Computed values

## reaction MoH(CO)2(g) + e⁻ → MoH(CO)(g) + CO⁺(g) + 2e⁻
B2GP-PLYP-D3(BJ)//ωB97X-D3(BJ) results
remark: not checked against measurements
thermodynamic threshold (T = 0 K): 16.10 eV

## ion-pair production in the gas phase (e + B(NCO)3 → B(NCO)2⁺ + NCO⁻ + e)
r2SCAN-D4//ωB97X-D3(BJ) results
remark: not checked against measurements
thermodynamic threshold (T = 0 K): 8.81 eV

## O⁻ + N(OH)⁺ ion-pair channel of gas-phase HONO under electron impact, parent molecule: nitrous acid
CCSD(T)//ωB97X-D3(BJ) results
remark: not checked against measurements
thermodynamic threshold (T = 0 K): 13.80 eV

## dissociative ionization of gaseous CH2FCl into CH2Cl + F⁺ + 2 e⁻ by electron impact
r2SCAN-D4//ωB97X-D3(BJ) results
thermodynamic threshold (T = 0 K): 22.04 eV

## the gas-phase ion-pair formation e⁻ + Mg(O2CH) → Mg⁺ + O2CH⁻ + e⁻
B2GP-PLYP-D3(BJ)//ωB97X-D3(BJ) results
remark: not checked against measurements
thermodynamic threshold (T = 0 K): 7.81 eV

## O–Cl bond cleavage on electron attachment to gas-phase ClO giving Cl⁻ and neutral O
CCSD(T)//ωB97X-D3(BJ) results
remark: not checked against measurements
thermodynamic threshold (T = 0 K): -0.92 eV

## Cl⁻ + Cu(NH3)⁺ ion-pair channel of gas-phase CuCl(NH3) under electron impact
ωB97M-V//ωB97X-D3(BJ) results
remark: not checked against measurements
thermodynamic threshold (T = 0 K): 7.10 eV

## dissociation of an isolated GaH(OH2) molecule into Ga(OH2) and H⁻ upon capture of a free electron
PBE0-D3(BJ)//ωB97X-D3(BJ) results
remark: not checked against measurements
thermodynamic threshold (T = 0 K): 2.16 eV

## ion-pair production in the gas phase (e + Ba(OH)2 → Ba(OH)⁺ + OH⁻ + e)
B2GP-PLYP-D3(BJ)//ωB97X-D3(BJ) results
remark: not checked against measurements
thermodynamic threshold (T = 0 K): 7.23 eV

## dissociation of an isolated SiH3SiH molecule into Si(SiH3) and H⁻ upon capture of a free electron
r2SCAN-D4//ωB97X-D3(BJ) results
remark: not checked against measurements
thermodynamic threshold (T = 0 K): 2.39 eV

## gas-phase dissociative electron attachment e⁻ + Cu(CNMe) → Cu + CNMe⁻ (as loosely held pieces), CNMe: methyl isocyanide
ωB97M-V//ωB97X-D3(BJ) results
remark: not checked against measurements
thermodynamic threshold (T = 0 K): 0.89 eV

## dissociative ionization of gaseous SnF(NH2)3 to SnF(NH2)2⁺ + NH2 + 2e⁻ by electron impact
r2SCAN-D4//ωB97X-D3(BJ) results
remark: not checked against measurements
thermodynamic threshold (T = 0 K): 10.51 eV

## process e⁻ + P(SiH3) → P⁻ + SiH3 (DEA, gas phase)
PBE0-D3(BJ)//ωB97X-D3(BJ) results
remark: not checked against measurements
thermodynamic threshold (T = 0 K): 1.93 eV

## the gas-phase dissociative electron attachment e⁻ + AlMe2(OtBu) → AlMe2 + OtBu⁻
ωB97M-V//ωB97X-D3(BJ) results
remark: not checked against measurements
thermodynamic threshold (T = 0 K): 3.38 eV

## gas-phase dissociative ionization e⁻ + guan → (CH3)2CHNC(N(CH3)2)NC(CH3)2 + H⁺ + 2 e⁻, parent molecule: the neutral radical of the N,N'-diisopropyl-2-dimethylamidoguanidinato ligand
ωB97M-V//ωB97X-D3(BJ) results
remark: not checked against measurements
thermodynamic threshold (T = 0 K): 14.55 eV

## the gas-phase dissociative ionization e⁻ + Nb(NEt2) → Nb + NEt2⁺ (rearranged) + 2 e⁻
PBE0-D3(BJ)//ωB97X-D3(BJ) results
remark: not checked against measurements
thermodynamic threshold (T = 0 K): 8.49 eV

## dissociative ionization of gaseous TiF(NH3) into Ti(NH3) + F⁺ + 2 e⁻ by electron impact
CCSD(T)//ωB97X-D3(BJ) results
remark: not checked against measurements; a ground state's spin is unsure
thermodynamic threshold (T = 0 K): 23.34 eV

## the gas-phase dissociative ionization e⁻ + SbF3 → SbF2 + F⁺ + 2 e⁻
r2SCAN-D4//ωB97X-D3(BJ) results
remark: not checked against measurements
thermodynamic threshold (T = 0 K): 22.50 eV

## gas-phase dissociative ionization e⁻ + IrCp(CO)(NMe3) → IrCp(NMe3)⁺ (rearranged) + CO + 2 e⁻
B2GP-PLYP-D3(BJ)//ωB97X-D3(BJ) results
remark: not checked against measurements
thermodynamic threshold (T = 0 K): 8.41 eV

## dissociative ionization of gaseous GaHF2 into GaF2 + H⁺ + 2 e⁻ by electron impact
r2SCAN-D4//ωB97X-D3(BJ) results
remark: not checked against measurements
thermodynamic threshold (T = 0 K): 16.88 eV

## dissociation of an isolated SbOBr molecule into SbBr and O⁻ upon capture of a free electron
PBE0-D3(BJ)//ωB97X-D3(BJ) results
remark: not checked against measurements
thermodynamic threshold (T = 0 K): 2.85 eV

## O-loss channel forming TaBr⁻ in DEA to gaseous TaOBr
ωB97M-V//ωB97X-D3(BJ) results
remark: not checked against measurements; a ground state's spin is unsure
thermodynamic threshold (T = 0 K): 6.45 eV

## dissociation of an isolated GaF2Cl molecule into GaFCl and F⁻ upon capture of a free electron
r2SCAN-D4//ωB97X-D3(BJ) results
remark: not checked against measurements
thermodynamic threshold (T = 0 K): 1.79 eV

## gas-phase dissociative electron attachment e⁻ + InCl3(PMe3) → InCl2(PMe3)⁻ + Cl
B2GP-PLYP-D3(BJ)//ωB97X-D3(BJ) results
remark: not checked against measurements
thermodynamic threshold (T = 0 K): 1.48 eV